DFT results

## *Si₂H₆ → *SiH₃SiH₂ + *H on Mo(321) predosed with fluorine to 10.8 atoms nm⁻², slab cell with a surface area of 1.11 nm²
RPBE//rev-vdW-DF2 results
remark: the saddle is mainly another motion than the bond's breaking
E_TS relative to the gas-phase reactant: 0.43 eV

## H stripping from SiH₃N(C(CH₃)(NCH(CH₃)₂))(CH(CH₃)₂)* to SiH₂N(C(CH₃)(NCH(CH₃)₂))(CH(CH₃)₂)* + H* on NiSi(010) with Ni/Si termination (axes b < a < c)
optB88-vdW//rev-vdW-DF2 results
remark: the same calculation in rev-vdW-DF2 missed its lab check
E_TS relative to the gas-phase reactant: -2.17 eV

## reaction AlH3(N(CH3)3)* → AlH3* + N(CH3)3* on Al/Cu-terminated θ-CuAl2(101)
optB88-vdW//rev-vdW-DF2 results
remark: the same calculation in rev-vdW-DF2 missed its lab check; the barrier may be far too high, as the path may not begin at the reactant's lowest pose; it probably has a faster way to split
E_TS relative to the gas-phase reactant: -0.54 eV

## HBr* → Br* + H* bond scission on Al-terminated Al₃Ta (110) pre-covered with 7.2 Br nm⁻², slab cell with a surface area of 1.4 nm²
r²SCAN+rVV10//rev-vdW-DF2 results
remark: the same calculation in rev-vdW-DF2 missed its lab check on clean surfaces' barriers; the layer has a lower arrangement that the search missed; the surface itself rearranges; may include a further rebuilding of the surface; any barrier to entering the layer is left out; the saddle is mainly another motion than the bond's breaking
E_TS relative to the gas-phase reactant: 0.04 eV

## dissociation of adsorbed SiH₂I₂ into adsorbed SiHI₂ and H on Co/Si-terminated CoSi(100) with 8.5 preadsorbed Cl atoms per nm², slab cell with a surface area of 1.17 nm²
optB88-vdW//rev-vdW-DF2 results
remark: the same calculation in rev-vdW-DF2 missed its lab check on clean surfaces' barriers; the layer rearranges into a higher form than its reference, and a lower one may exist
E_TS relative to the gas-phase reactant: 1.64 eV

## CH₃CH₂I* → C₂H₅* + I* step on the (111) facet of Ir precovered with 1.9 hfac per nm², 1.61 nm² cell, hfac: hexafluoroacetylacetonate
RPBE//rev-vdW-DF2 results
remark: any barrier to entering the layer is left out; further bonds break past the saddle
E_TS relative to the gas-phase reactant: 0.74 eV

## reaction Ni(dmap)2* → Ni(dmap)* + dmap* on Al/Ni-terminated NiAl(110) precovered with 1.8 CH3CH(CH2)CH3 per nm², 1.64 nm² cell, dmap: 1-dimethylamino-2-propoxide
r²SCAN+rVV10//rev-vdW-DF2 results
remark: the same calculation in rev-vdW-DF2 missed its lab check on clean surfaces' barriers; the path may rise further; any barrier to entering the layer is left out; only an estimate, as no saddle converged; DFT didn't follow the whole path
E_TS relative to the gas-phase reactant: -2.20 eV

## Si₂H₆* → 2 SiH₃* on Si-terminated NiSi₂(111) with 7.8 CO/nm² preadsorbed, slab cell with a surface area of 1.15 nm²
optB88-vdW//rev-vdW-DF2 results
remark: the same calculation in rev-vdW-DF2 missed its lab check on clean surfaces' barriers; the layer has a lower arrangement that the search missed; counts from the reactant's rearranged layer; the top may be too high, as its layer is in a higher form than the reactant's; the layer is metastable
E_TS relative to the gas-phase reactant: 0.79 eV
TS energy shift, covered minus clean surface, gas-referenced: 0.31 eV